Computed values

Crystal; Space group; Case; lab value; Method; Remark; Result
intermetallic Ir₄Ni (0001) surface; #166; 10.7 Å thick layer; -; hybrid DFT (HSE06); doubtful: it includes the strain energy of another functional's geometry; surface energy 2.75 J/m²
β-tungsten trioxide; #60; -; WO3 (P21/c): formation enthalpy = -2.1839 eV/atom (298 K, yellow form); DFT (LDA); doubtful: it includes the strain energy of another functional's geometry; formation energy -2.53 eV per atom
yttrium vanadium germanide YVGe; #129; (100) surface, 9.6 Å thick layer; -; DFT-PBEsol; -; "density of states within about 0.2 eV of the Fermi level 0.889 states/eV per atom; largest spin moment on one atom 0.000 μB; spin polarisation near the Fermi level 0.37 %"
anti-B-sesquioxide-type Mg3N2; C2/m; (100) surface, 15.3 Å film; -; DFT (r2SCAN); -; surface energy 1.59 J/m²
intermetallic In₃Sn; #123; neutral B interstitial (Bᵢ), 32-atom host supercell; -; DFT (r2SCAN); -; density of states within about 0.4 eV of the Fermi level 0.447 states/eV per atom
Ge₂Si; #36; -; -; hybrid DFT (HSE06); -; volume 21.8 Å³ per atom
TaRu2Fe; Fm-3m; (110) surface, 8.6 Å film; -; DFT (r2SCAN); -; net magnetic moment 1.08 μB per atom
Al₂BAs₃; -; thin (010)-oriented layer, ca. 11 Å thick, in the ordered crystal's own setting, outermost As sites occupied by Sb; -; mBEEF; -; density of states within about 0.2 eV of the Fermi level 0.090 states/eV per atom
Cr4Al; -; (110) film, about 9 Å thick ({310} on the underlying cubic axes); -; DFT-PBEsol; -; density of states within about 0.2 eV of the Fermi level 0.740 states/eV per atom
BaYMn4P4; P4/mmm; neutral Mn vacancy, 40-atom cell; -; DFT (r2SCAN); doubtful; "density of states within about 0.4 eV of the Fermi level 0.433 states/eV per atom; spin polarisation near the Fermi level -3.82 %; largest spin moment on one atom 3.017 μB"
titanium tantalum aluminum carbide Ti₃Ta₂Al₂C₃; #160; Sn-for-Al substitution (Sn_Al) (next to 6 Al, 3 Ta and 3 Ti), sublattice concentration 1/8; -; r²SCAN+SOC; -; density of states within about 0.4 eV of the Fermi level 0.327 states/eV per atom
intermetallic TiIrPt (101̄0) surface; #194; 11.3 Å thick layer; -; DFT-PBEsol; -; density of states within about 0.2 eV of the Fermi level 0.591 states/eV per atom
Sr5Si2Bi; I4/mcm; neutral Si vacancy, 32-atom cell, from the pure elements; -; SevenNet-0 (machine-learned potential); -; formation energy 1.21 eV
AlGaAsSb (010) surface; #8; 10.6 Å thick layer; -; DFT-PBEsol; doubtful; density of states within about 0.2 eV of the Fermi level 0.387 states/eV per atom
yttrium rhodium germanide Y₂Rh₃Ge; #166; Ga-for-Ge substitution (Ga_Ge), sublattice concentration 1/4; -; MACE-MPA-0 (machine-learned potential); -; substitution energy 0.19 eV
In4PAsSb2; P-4m2; neutral P vacancy, 32-atom cell; -; hybrid DFT (HSE06); -; "computed widest gap near the Fermi level 0.248 eV; computed gap between filled and empty levels 0.000 eV"
MgPtIn; I4mm; -; -; BEEF-vdW; doubtful: it includes the strain energy of another functional's geometry; formation energy -0.49 eV per atom
Pb₂CGe (112̄0) surface; #160; 4.0 Å thick layer; -; DFT (r2SCAN); -; computed band gap 0.61 eV
zircon-type holmium phosphate (110) surface; -; 9.8 Å thick layer; -; DFT-PBEsol; -; net magnetic moment 0.67 μB per atom
intermetallic Co₂GaAl; -; thin (110)-oriented layer, ca. 8 Å thick, outermost aluminum exchanged for indium; -; hybrid DFT (HSE06); doubtful; density of states within about 0.2 eV of the Fermi level 0.314 states/eV per atom
barium iridium tin germanide BaIrSnGe; #129; -; -; DFT-PBEsol; -; formation energy -0.55 eV per atom
intermetallic ZrIn₆; #225; neutral H interstitial (Hᵢ), 28-atom host supercell; -; MS-B86bl; -; density of states within about 0.4 eV of the Fermi level 0.512 states/eV per atom
akimotoite (MgSiO3); R-3; Pt substituting for Mg, 1 in 8; -; rev-vdW-DF2; doubtful: it includes the strain energy of another functional's geometry; substitution energy 8.36 eV
V₃Te₄Se₂; #8; -; -; DFT (LDA); doubtful: it includes the strain energy of another functional's geometry; formation energy -0.44 eV per atom